Calculated properties

Co8Fe2WNb (P-4m2), (1+1) SL | HSE06 (remark: doubtful: it includes the strain energy of another functional's geometry) | heat of formation 0.10 eV per atom
InSnCu2 (P-6m2), 1 + 1 superlattice | PET-OMAD-S (machine-learned potential) | heat of formation -0.02 eV per atom